DFT results

CSe2 (Pa-3), at 3 GPa by HSE06 hybrid DFT -> calculated band gap 2.6 eV
NbW7 intermetallic (P4/mmm), pressure: 8 GPa by HSE06 hybrid DFT -> calculated band gap 0.0 eV
BiTeF (P63mc) by PET-MAD-S 1.6+D3(BJ) (machine-learned potential) (remark: without LO-TO splitting) -> top optical phonon 214 cm⁻¹
Au2In2Sn intermetallic (P-3m1) by PET-OMAD-S (machine-learned potential) -> lowest optical phonon at the zone centre (negative if imaginary) 48.66 cm⁻¹
antifluorite K2ReCl6 by GW (G0W0@r2SCAN) (remark: not the ground state) -> calculated band gap 3.7 eV
C4H9As7 (P21/m) by DFT-LDA -> density of states within about 0.4 eV of the Fermi level 0.142 states/eV per atom
CsRbO2 (cesium rubidium oxide) (C2), C2 ordering, 62% unlike pairs by HSE06 hybrid DFT -> energy of formation -1.0 eV per atom
Ni5AuIn2 intermetallic (I4/mmm), using the CoNi5In2 cell parameters by PBEsol+SOC -> density of states within about 0.2 eV of the Fermi level 0.888 states/eV per atom, largest spin moment on one atom 0.126 μB, largest orbital moment on one atom, in size 0.010 μB